Calculated properties

| formula | functional | remark | number of electrons gained by the electrode per unit interface area from Bader analysis [per nm²] |
|---|---|---|---|
| stack of monoclinic HfO2(001) between TiN(111) electrodes | LAK | one small model of the interface | -5.18 |